Calculated properties

formula; space group; functional; remark; formation energy from the elements [eV per atom]; measured
Zn2TiO4; P4122, no. 91; r2SCAN meta-GGA; -; -2.4; formation enthalpy -1649.8 kJ/mol, or -2.4427 eV/atom (tetragonal, 298 K)
InAlPAs; Cm, no. 8; MACE-MPA-0 (machine-learned potential); -; -0.4; -
Au2ZnGeS2Se2; Fmm2; DFT-LDA; doubtful: it includes the strain energy of another functional's geometry; -0.2; -
LiNaBi2S4; P2/m, no. 10; PET-MAD-S 1.6 (machine-learned potential); -; -0.9; -
Co2SbPO6; Cmcm; r2SCAN meta-GGA; not the ground state; -1.7; -
AgAu2CuIn2; P3m1, no. 156; HSE06 hybrid DFT; doubtful: it includes the strain energy of another functional's geometry; -0.1; -
CsErS2; R-3m, no. 166; DFT (PBEsol); -; -1.8; -
CsRbBi2O5; P1; MS-PBEl; doubtful: it includes the strain energy of another functional's geometry; -1.1; -